Calculated properties

r2SCAN+rVV10 run on Sc_Ga–O_N pair at the 180° (21-30) domain wall in wurtzite GaN, kinked IDB*, kink spacing 2½ cells, migrating by kink motion, charge state +1, defect at fractional coordinates (0.333, 0.667, 0) and (0.333, 0.667, -0.5) of the nonpolar parent cell, one defect per 87 Å² of wall finished: shortest bond length of Sc at its most favorable position at the domain wall = 2.00 angstrom, Bader charge on Sc at the lowest-energy domain-wall site = 1.92 e, shortest bond length of O at its most favorable position at the domain wall = 1.97 angstrom, Bader charge on O at the lowest-energy domain-wall site = -1.37 e, distance from Sc to its nearest bonded neighbour in the preferred domain = 2.03 angstrom, Bader atomic charge of Sc in the domain where it is most stable = 1.92 e